Computed values

Calculations on a neutral Cr interstitial in TiCrC (space group R3m) (36-atom cell) with r²SCAN yield a largest displacement of a host atom of 0.334 angstrom.

Calculations on Cd₃Zn₂Te₅ (space group #119) with PBEsol (remark: without LO-TO splitting) yield an ω_max(Γ) of 184 1/cm.

With r²SCAN, we obtain for Mn at the Hf position in cotunnite HfO₂ (space group #62) (1/8 substitution) a net spin magnetic moment per cell of 3 μB.

With r2SCAN+D3(BJ), we obtain for Sb substituting for Hg in cinnabar (HgS) (space group P3221) (1 in 12) a lattice parameter a of 4.041 angstrom, a lattice parameter c of 9.742 angstrom, a doped-site bond distance d_avg, averaged over the 2 nearest neighbours of 2.572 angstrom and an atomic volume change ΔΩ/Ω0 of -3.258 %.

With SevenNet-l3i5 (machine-learned potential), we obtain for K₂CuSb (space group #63) a formation energy of -0.34 eV/atom.

Calculations on a neutral Cd-site vacancy (site 1 of 2) in PbCd₂Hg₂Se₅ (space group #1) (periodic cell with 30 atoms) with PBEsol yield an average outward relaxation of the first-neighbor shell around the defect of -0.146 angstrom and a largest displacement of a host atom of 0.356 angstrom.

Calculations on Ge at the Fe position in perovskite SrFeO₃ (25% Ge substitution) with v2-sregTM yield a D(E) averaged from about 0.4 eV below to about 0.4 eV above EF of 0.234 states/eV per atom, a near-EF spin polarization of -17.38 %, a net spin magnetic moment per cell of 11.42 μB and a largest local magnetic moment (spin contribution) of 3.144 μB.

With r²SCAN, we obtain for the (311) surface of L12 VRh₃ (5.7-Å-thick slab) a vacuum work function of 4.40 eV.

Calculations on TiIr2 (space group Cmmm) with PBEsol yield a formation energy of -0.80 eV/atom.

Calculations on a neutral Nb-site vacancy (14-fold site) in Nb₃VRu₄ (space group #123) (periodic cell with 32 atoms) with PBEsol yield a D(E) averaged from about 0.4 eV below to about 0.4 eV above EF of 0.902 states/eV per atom.

With HSE06, we obtain for Sb at the Sn position in MgSc₂Sn (space group #123) (1/8 substitution) a D(E) averaged from about 0.4 eV below to about 0.4 eV above EF of 0.746 states/eV per atom.

With GAM, we obtain for a neutral As-site vacancy in KAs₄O₆Br (space group #191) (36-atom supercell, elemental reference states) (remark: doubtful: it includes the strain energy of another functional's geometry) a formation energy of 5.67 eV.